Q: What does DFT (r2SCAN) give for CaSc5Pd6 (space group Cmmm, no. 65)?
A: The absorption of a small sphere in water (400 to 700 nm) is 34 μm²/μm³ and the absorption of a small sphere in water (700 to 1350 nm) is 5.6 μm²/μm³.

Q: What does r2SCAN+SOC give for Pd3P2Se6S2 (space group P-3m1, no. 164)?
A: The r2SCAN gap with the coupling is 1.36 eV.